Simulation summary

formula; space group; case; method; remark; result
silver bismuth sulfide (AgBiS2); R-3m; neutral Ag_Bi, 28-atom cell; DFT (PBE); -; "average outward movement of the atoms coordinating the defect site -0.047 Å; maximum host-atom displacement 0.365 Å"
CsTlI2(10-10) surface; P-3m1; 18.0 Å film; HSE06@PBE; -; ionization potential 6.07 eV
Cu3Au-type PtNi3(1 1 1) surface; -; 8.4 Å film; DFT (LDA); doubtful: it includes the strain energy of another functional's geometry; γ_surf 2.30 J m-2
thorium oxyselenide (ThOSe); P4/nmm; As_Se, 1 in 8; DFT (r2SCAN); -; substitutional energy 2.62 eV